DFT results

Within r2SCAN+rVV10, cubic Rb₂Se is found to have a net magnetic moment μ of 0.00 μB per atom. Within r2SCAN+rVV10, Mo₄TcAs₄ [I4/m, #87] is found to have a net magnetic moment μ of 0.00 μB per atom. Within r2SCAN meta-GGA, cubic CaF₂ is found to have a net magnetic moment μ of 0.00 μB per atom. Within r2SCAN+rVV10, NbTe₄ [P4/ncc, #130] is found to have a net magnetic moment μ of 0.00 μB per atom. Within HSE06+D3, CuInSi₂P₄ [I4̄2m, #121] is found to have a net magnetic moment μ of 0.00 μB per atom. Heusler Ru₂TaGa [Fm3̄m, #225] was studied in r2SCANh, where its net magnetic moment μ equals 0.00 μB per atom. Within r2SCAN meta-GGA, BaSr₃B₈S₁₆ [P222, #16] is found to have a net magnetic moment μ of 0.00 μB per atom. K₄Li₃Tl₂Ga₃F₁₈ [P3̄m1, #164] was studied in r2SCAN meta-GGA, where its net magnetic moment μ equals 0.00 μB per atom. Within r2SCAN+rVV10, RuPt2 [P63/mmc] is found to have a net magnetic moment μ of 0.00 μB per atom. Within r2SCAN+rVV10, ZnGa₂TeSe₃ [P1, #1] is found to have a net magnetic moment μ of 0.00 μB per atom. MnNb₃O₄ [Pm3̄n, #223] was studied in r2SCAN meta-GGA (remark: the magnetic order is undecided), where its net magnetic moment μ equals 0.00 μB per atom. ScHf₄TaO₁₂ [P2₁2₁2, #18] was studied in HSE06 hybrid DFT, where its net magnetic moment μ equals 0.00 μB per atom.